B2 VRu (Pm-3m), (100) surface, ending in V over Ru; r2SCAN; electron work function: 3.58 eV
rutile SnO2, Ga atom occupying a Sn lattice site next to a Ga atom occupying a Sn lattice site (Ga_Sn–Ga_Sn); PBE0; Eb for Ga_Sn (q = 0) + Ga_Sn (q = 0) ⇌ (Ga_Sn-Ga_Sn) (q = 0) (positive if bound): 0.34 eV; Eb for Ga_Sn (q = -1) + Ga_Sn (q = 0) ⇌ (Ga_Sn-Ga_Sn) (q = -1) (positive if bound): 0.38 eV; Eb for Ga_Sn (q = -1) + Ga_Sn (q = -1) ⇌ (Ga_Sn-Ga_Sn) (q = -2) (positive if bound): -0.38 eV
KNa2O2H (I4mm), H interstitial (H_i); r2SCAN with HSE06 band edges (remark: further charges may be stable); (+/−) transition level above the valence band: 3.14 eV; (+/−) transition level below the conduction band: 0.70 eV
HgIn (R-3m), (0001) surface, ending in In over Hg and, on the other side, ending in Hg over In; r2SCAN; average surface energy of the two slab faces: 0.53 J/m^2; average isotropic surface stress (positive = tensile): 0.7 N/m